When diamond cubic silicon (111) (6.3 Å film, hydrogen-capped) is calculated with PBE, the E_vac − E_CBM is 3.50 eV.
We ran r2SCAN on the (11-20) surface of Ge5Si (space group P3m1) (8.1 Å film, hydrogen-capped) and found that its E_vac − E_CBM is 3.35 eV.
We ran LDA on Cd₂ZnS₂Se (112̄0) (space group P3m1) (4.1 Å film) and found that its E_vac − E_CBM is 3.98 eV.
We ran r²SCAN+D3(BJ) on rock-salt sodium hydride (110) (11.9 Å film) and found that its E_vac − E_CBM is 0.91 eV.
We ran HSE06 on Hg₃SeTe₂ (112̄0) (space group P3m1) (6.8 Å film) and found that its E_vac − E_CBM is 4.08 eV.
We ran HSE06@PBE on CuPt-ordered Ga₀.₅Al₀.₅As (112̄0) (10.1 Å film) and found that its E_vac − E_CBM is 4.07 eV.
When matlockite-type SrFCl (100) (4.2 Å film) is calculated with r²SCAN+D3(BJ)-ATM+SOC, the E_vac − E_CBM is 1.68 eV.
When chalcopyrite magnesium silicon nitride (110) (4.9 Å film) is calculated with PBEsol, the E_vac − E_CBM is 3.05 eV.